First-principles data

CrFeCoSi [F-43m, No. 216]
functional: SevenNet-0 (machine-learned potential)
volume per atom: 11.3 Å³ per atom